Crystal, Space group, Functional, Result
TlPdTeO6, "P-31c, No. 163", r²SCAN, average Bader charge of Tl 1.51 e; average Bader charge of Pd 1.44 e; average Bader charge of Te 3.29 e; average Bader charge of O -1.04 e
Ru2RhPt, "Pmma, No. 51", r²SCAN, average Bader charge of Ru 0.16 e; average Bader charge of Rh 0.04 e; average Bader charge of Pt -0.36 e
Ca3Ir2Sn4, C2/m, r²SCAN, average Bader charge of Ca 1.41 e; average Bader charge of Ir -1.54 e; average Bader charge of Sn -0.29 e
NiPt6Sn, "P4/mmm, No. 123", r²SCAN, average Bader charge of Ni 0.65 e; average Bader charge of Pt -0.31 e; average Bader charge of Sn 1.24 e
TaMn2, P63/mmc, r²SCAN, average Bader charge of Ta 0.59 e; average Bader charge of Mn -0.30 e
Ca3O2(SO4), Cmc21, r²SCAN, average Bader charge of Ca 1.57 e; average Bader charge of S 4.06 e; average Bader charge of O -1.46 e
Cs3Na2ScF9, P-3m1, r²SCAN, average Bader charge of Cs 0.92 e; average Bader charge of Na 0.90 e; average Bader charge of Sc 2.23 e; average Bader charge of F -0.75 e
Gd3AgSnS7, "P63, No. 173", r²SCAN, average Bader charge of Ag 0.28 e; average Bader charge of Gd 1.97 e; average Bader charge of Sn 1.62 e; average Bader charge of S -1.11 e